Calculated properties

| Compound | Space group | Case | Theory | Remark | Surface energy γ [J/m2] |
|---|---|---|---|---|---|
| orthorhombic Cd2HgSeTe2 | Imm2 | (010) slab, 9.2 Å thick | LDA | doubtful: it includes the strain energy of another functional's geometry | 0.36 |
| tetragonal H4K2Pt | I4/mmm | (100) slab, 11.4 Å thick | LDA | doubtful: it includes the strain energy of another functional's geometry | 0.33 |
| orthorhombic CoFe3 | Cmmm | (010) slab, 7.9 Å thick | EAM (force field) | - | 1.60 |
| tetragonal GeSiW | I4mm | (110) slab, 4.6 Å thick | PBEsol | - | 2.16 |